[r2SCAN+rVV10] free-standing rutile (P42/mnm) TiO2(110) slab with 6 cation layers, uncovered surfaces, 2×1 periodic cell (remark: the same calculation in HSE06 missed its lab check; the k-mesh can miss a band edge): ionization energy from the bulk VBM averaged over both surfaces = 7.46 eV
[rev-vdW-DF2] HfNCl2 adsorbed on HfN(100) exposing both Hf and N atoms (remark: the program warned about an electronic state): minimum bond length from adsorbed-species hafnium to surface nitrogen = 2.12 Å, minimum Hf(ads)-Hf(surf) bond distance = 2.99 Å, minimum bond length from adsorbed-species chlorine to surface hafnium = 2.68 Å, minimum bond length from adsorbed-species nitrogen to surface hafnium = 2.01 Å, d(Hf–Cl) in the adsorbate = 2.50 Å, d(Hf–N) in the adsorbate = 1.86 Å
[r2SCAN+rVV10//rev-vdW-DF2] the reaction SiCH3* → CH3* + Si* on Ru(0001) (remark: the same calculation in rev-vdW-DF2 missed its lab check): activation energy from the adsorbed reactant = 1.14 eV
[r2SCAN+rVV10] clean 2×1-reconstructed Si(001) surface, band of the bend of GeH bonded to three Si (2 modes per cell) at the reacting site after the step SiH3CH3(g) → SiH2CH3* + H* (at neighbouring atoms of two dimers in one row (bare Ge and bare Ge)), A_cell = 2.4 nm² (remark: the product may have lower forms): lowest harmonic frequency in the band = 567 cm^-1, harmonic vibrational frequency of the band's highest mode = 575 cm^-1
[RPBE//r2SCAN+rVV10] Mo (110), bare, reaction nPrCOOH → C4H7O* + O* + H* (in which further bonds part too; nPrCOOH = butanoic acid), slab cell with a surface area of 1.12 nm² (remark: not checked against measurements; other bonds change too): reaction energy before product desorption, relative to the separated reactants = -2.65 eV
[rev-vdW-DF2//r2SCAN+rVV10] amorphous SiO2 with 4.1×10¹⁴ OH/cm², (cyclopentadienyl)tris(dimethylamido)hafnium adsorbed on a full inhibitor layer of methanesulfonic acid (bound by MeSO3H + OH* → CH3SO3* + H2O; 3.4 per nm²), slab cell with a surface area of 1.45 nm² (remark: not checked against measurements; one patch of a glass that a learned potential made; the slab has a lower form): adsorption energy for molecular (undissociated) adsorption, negative if favorable = -0.68 eV
[RPBE//r2SCAN+rVV10] fluorine-terminated bixbyite-type Y2O3(111) with a F surface density of 3.1 nm⁻², reaction Y* + 3 F* + 3 Hhfac(g) → Y vacancy + Y(hfac)3(g) + 3 HF(g) at a top Y atom (originally bonded to 3 O and 3 F), A = 1.94 nm² per surface cell (remark: r2SCAN+rVV10 missed its lab check on which materials etch): ΔE_rxn per atom removed (overall reaction) = 5.07 eV
[RPBE//rev-vdW-DF2] *BHCl2 → *BHCl + *Cl over Rh(211): activation energy from the adsorbed reactant = 0.17 eV, E_a,app (from the gas-phase reactant) = -0.93 eV
[r²SCAN] interstitial F in a stack of a-Al2O3 between W(110) electrodes, O-enriched by 6.2 per nm², 1.8 Å from the outermost atomic plane of the electrode at interface 1, 8.8×10¹³ cm⁻² (remark: one site in one model; only its sign was checked against measurements): ΔSBH for electrons (positive = increase in effective work function) = 0.23 eV
[DD-PBE0 on HSE06 geometries] monoclinic HfO2, point defect S_O, charge +1, spin 1/2, on the O site with 3 Hf at a mean 2.08 Å, about C1 symmetry, nucleus: O with 4 Hf at 2.16 to 2.28 Å, 2.82 Å from the atom with the most spin (remark: this charge is never the stable one): a_iso(¹⁷O) = -17.9 MHz, axial component of the ¹⁷O hyperfine tensor, (A∥ − A_iso)/2 = -7.90 MHz, ¹⁷O C_Q = -0.62 MHz, site spin magnetisation (Voronoi-cell integration) = 0.052 electrons
[r2SCAN with semicore states] amorphous Ga-Zn-O with Ga:Zn = 1:5, O atom (bonded to 4 Zn at 1.95 to 2.04 Å), defect-free quenched configuration #1 (remark: such values missed their lab check; a learned potential made the glass): C_Q (e²qQ/h) of ¹⁷O = 1.87 MHz
[RPBE ΔSCF on r2SCAN+rVV10 geometries] bare, unpassivated (110) NiAl, surface Al atom (bonded to 6 Ni and 4 Al, and to C of the adsorbate; level with the adsorbate-free surface's top heavy atom) beside intact adsorbed CH3, surface coverage 1.08 nm⁻² (remark: its lab check passed, but had no case like this): Al 2p3/2 BE shift from the substrate signal = 0.20 eV
[r2SCAN with spin–orbit coupling] BaRu3Sn6 (space group Cmcm), r2SCAN structure, axes c < a < b: mean Fermi velocity v_F = 4.08 ×10⁵ m/s
[B2GP-PLYP-D3(BJ)//ωB97X-D3(BJ)] gas-phase dissociation GaMe2(OAc) → GaMe2 + OAc (remark: not checked against measurements): bond dissociation energy at 0 K = 5.03 eV
[DD-r2SCAN] monoclinic ZrO2, Al_Zr–H_i pair, ground-state structure at each charge state q (remark: not checked against measurements): relaxation volume at charge -2, Fermi level at the top of the valence band = 2.0 Å^3, ΔV_rel (q = -2, E_F = E_C) = 1.4 Å^3, slope of defect formation energy vs. (001) biaxial tensile strain, charge state -2, Fermi level at VBM = 69 meV/%, dE_f/dε (uniaxial stress ∥ [100], tensile ε > 0, q = -2, E_F = E_VBM) = -106 meV/%
[HISS] O_i defect in amorphous In-Zn oxide, cation ratio In:Zn = 1:5, at a site where it rests at charge 0 as a peroxide ion, with O bonded to In at 2.16 Å, In at 2.21 Å, and O bonded to Zn at 1.97 Å, Zn at 2.00 Å (remark: a learned potential made the glass; not checked against measurements, and a related check on crystals missed; one site in one model): transition level (0/-2) below E_c = 1.20 eV, transition level (0/-2) above E_v = 1.66 eV